## orthorhombic Al1 Rh1 W2 (space group Pmm2)
HSE06 hybrid DFT results
remark: without LO-TO splitting
highest-frequency Γ mode without LO–TO splitting: 342 cm⁻¹

## trigonal S4 Te2 Zr3 (space group P-3m1), (0001) in-plane biaxial strain of +1%, no out-of-plane cell relaxation
rVV10 results
remark: without LO-TO splitting
highest-frequency Γ mode without LO–TO splitting: 296 cm⁻¹

## tetragonal Se5 Sn1 Zn4 (space group I-4m2)
r2SCAN meta-GGA results
remark: without LO-TO splitting
highest-frequency Γ mode without LO–TO splitting: 231 cm⁻¹

## triclinic Cu1 Lu3 O6 (space group P-1)
SevenNet-l3i5 (machine-learned potential) results
remark: without LO-TO splitting
highest-frequency Γ mode without LO–TO splitting: 625 cm⁻¹

## cubic Na1 O1 Rb1 (space group F-43m)
DFT-LDA results
remark: without LO-TO splitting
highest-frequency Γ mode without LO–TO splitting: 248 cm⁻¹

## cubic In1 Ni1 Sb1 (space group F-43m)
DFT (PBEsol) results
remark: without LO-TO splitting
highest-frequency Γ mode without LO–TO splitting: 163 cm⁻¹

## orthorhombic Pb1 S1 Se3 Zn3 (space group Pmm2)
DFT (PBEsol) results
remark: without LO-TO splitting
highest-frequency Γ mode without LO–TO splitting: 285 cm⁻¹

## trigonal F6 Mg2 Sr1 (space group P-31m)
r²SCAN+D3(BJ) results
remark: without LO-TO splitting
highest-frequency Γ mode without LO–TO splitting: 479 cm⁻¹